Calculated properties

bare Si(100), with buckled dimers (p(2×2)), one impact of a neutral 25 eV H atom, incident along the normal, on a line that passes 1.79 Å from Si at the top and 0.84 Å from Si 1.4 Å below the top, slab at 0 K, depths below the host's highest atom, negative above it / r2SCAN molecular dynamics (remark: the pseudopotentials make the closest collision's repulsion too low; one trajectory, not a mean) / depth of the projectile (at 5.6 fs): 1.25 Å / depth of the projectile (at 6.6 fs): 1.79 Å / depth of the projectile (at 19.1 fs): 4.38 Å / depth of the projectile (at 32.2 fs): 3.45 Å / depth of the projectile (at 35.6 fs): 3.86 Å / depth of the projectile (at 45.7 fs): 0.91 Å
tungsten (110) after deposition of 7.1 Cl per nm² onto the bare surface, one impact of a neutral 25 eV Ar atom, incident along the normal, aimed at a point 0.1 Å from the highest atom, which is Cl, on a line that passes 0.08 Å from Cl 1.9 Å above the top and 1.30 Å from W 0.1 Å below the top, slab at 0 K, depths below the host's highest atom, negative above it / r2SCAN molecular dynamics (remark: one trajectory, not a mean) / depth of the projectile (at 1.2 fs): -5.61 Å / depth of the projectile (at 7.1 fs): -4.96 Å / depth of the projectile (at 13.1 fs): -4.31 Å / depth of the projectile (at 19.4 fs): -3.67 Å / depth of the projectile (at 24.2 fs): -3.31 Å / depth of the projectile (at 36 fs): -3.01 Å
Si3N4 (amorphous, rearranged, with NH2 and NH), one impact of a neutral 35 eV Ar atom, incidence along the normal, b = 0.60 Å to H at height 0.7 Å above the top and b = 0.66 Å to N at the top, aimed 0.1 Å from the highest Si atom, slab at 0 K, depths referenced to the host's highest atom, positive below, negative above / r2SCAN molecular dynamics (remark: one trajectory, not a mean; a learned potential made the glass) / depth of the projectile (at 30.4 fs): -0.48 Å / depth of the projectile (at 40.7 fs): 0.09 Å / depth of the projectile (at 63.2 fs): 0.55 Å / depth of the projectile (at 101.8 fs): 0.53 Å / depth of the projectile (at 171.1 fs): -0.43 Å / depth of the projectile (at 200.7 fs): -1.01 Å